DFT results

ZnSiTeO6(100) in P4_2nm, tetragonal
functional: r²SCAN
surface energy σ: 1.05 J/m²

Cd4TeS7(2-1-13) in R3, rhombohedral
functional: r2SCAN+rVV10
surface energy σ: 0.58 J/m²

In3GaN4(010) in Pmn2_1, orthorhombic
functional: r2SCAN+rVV10
surface energy σ: 1.71 J/m²

WMo(131) in Cmmm, orthorhombic
functional: r²SCAN
surface energy σ: 3.43 J/m²

Na3Ba2Th3F18(11-1) in Cm, monoclinic
functional: r2SCAN+rVV10
remark: may be polar
surface energy σ: 0.63 J/m²

SrCaAlTaO6 in I-4, (121) surface
functional: r²SCAN
surface energy σ: 1.54 J/m²

Li7AgCo8C32O32 in R3m, (11-20) surface, no spin
functional: r²SCAN
remark: perhaps lowered by a distortion
surface energy σ: 0.56 J/m²

CaAl3SiN5(102) in P2_1, monoclinic
functional: r²SCAN
surface energy σ: 1.90 J/m²

NbPtAl(211) in Imma, orthorhombic
functional: r²SCAN
surface energy σ: 2.28 J/m²

Zr2NbTe2 in I4/mmm, (001) surface
functional: r2SCAN+rVV10
surface energy σ: 0.24 J/m²

LaFe9Si4 in I4/mcm, (110) surface
functional: r²SCAN
surface energy σ: 1.90 J/m²

Ni10Pd6B(110) in Im-3m, cubic
functional: r²SCAN
surface energy σ: 1.89 J/m²

Mg5InBi4(01-13) in P-3m1, trigonal
functional: r2SCAN+rVV10
surface energy σ: 0.49 J/m²

Ba3Ti14N21(3-1-22) in P3, trigonal
functional: r²SCAN
surface energy σ: 0.92 J/m²

RbCuHfSeS2 in Cmcm, (011) surface
functional: r²SCAN
surface energy σ: 0.45 J/m²

Ag2ZnSiTe4(102) in I-4, tetragonal
functional: r²SCAN
surface energy σ: 0.34 J/m²

NaAg2Y3F12(01-12) in P3, trigonal
functional: r²SCAN
surface energy σ: 0.71 J/m²

Sr2RuTaO6 in P21/c, (100) surface
functional: r²SCAN
surface energy σ: 1.39 J/m²

MgRuB2(101) in Pnma, orthorhombic
functional: r²SCAN
surface energy σ: 1.65 J/m²

PdPtS2(101) in P4_2/m, tetragonal
functional: r2SCAN+rVV10
surface energy σ: 1.32 J/m²

calcio-olivine (dicalcium silicate), (121) surface plane
functional: r²SCAN
surface energy σ: 1.19 J/m²

Ac3Pb4(010) in Cmcm, orthorhombic, another termination
functional: r2SCAN+rVV10
surface energy σ: 0.81 J/m²

Nb6As2S7 in P-62m, (0001) surface
functional: r²SCAN
surface energy σ: 0.21 J/m²

Ir3Pt7Ge2(10-11) in P3m1, trigonal
functional: r2SCAN+rVV10
surface energy σ: 1.90 J/m²

GdSc22CrTe12Se24(10-1) in Pm, monoclinic
functional: r2SCAN+rVV10
surface energy σ: 0.59 J/m²

CsGdZnSe3 in Cmcm, (011) surface
functional: r2SCAN+rVV10
surface energy σ: 0.50 J/m²

Mg26AlSbSe26(110) in F-43m, cubic
functional: r²SCAN
surface energy σ: 0.50 J/m²

MgGaCrO4(110) in Imma, orthorhombic
functional: r²SCAN
remark: may be polar
surface energy σ: 1.89 J/m²

Na2Tl5Ag3Mg2Hg2S14(011) in C222, orthorhombic
functional: r²SCAN
surface energy σ: 0.38 J/m²

nickeline (nickel arsenide) in P6_3/mmc, hexagonal, (10-11) surface plane, ISPIN = 1
functional: r²SCAN
surface energy σ: 0.89 J/m²

KTiW3Si8N16(100) in Amm2, orthorhombic
functional: r²SCAN
surface energy σ: 0.28 J/m²

Ga2Al2GeSb2Te(11-1) in C2, monoclinic
functional: r2SCAN+rVV10
surface energy σ: 0.73 J/m²